Simulation summary

Calculations on B2 IrAl (Pm-3m) with LDA (remark: doubtful) yield an electronic density of states near the Fermi level (within about 0.2 eV) of 0.231 states/eV per atom.
With GGA-PBEsol, we obtain for rhombohedral BiRuO3 (R3c) an electronic density of states near the Fermi level (within about 0.2 eV) of 0.622 states/eV per atom.
With r²SCAN, we obtain for trigonal Ge2VSbTe5 (P3m1) (under biaxial strain of +1.6% in the (0001) plane) an electronic density of states near the Fermi level (within about 0.2 eV) of 0.394 states/eV per atom, an electron spin polarization in an energy window around E_F of 83.29 % and a largest atomic spin magnetic moment of 2.337 Bohr magnetons.
Calculations on NbWS4 (Cm) (+2% biaxial strain in the (100) plane) with GFN1-xTB (tight binding) yield an electronic density of states near the Fermi level (within about 0.2 eV) of 0.831 states/eV per atom and a ⟨σ_∥⟩ (tension positive) of 3.315 GPa.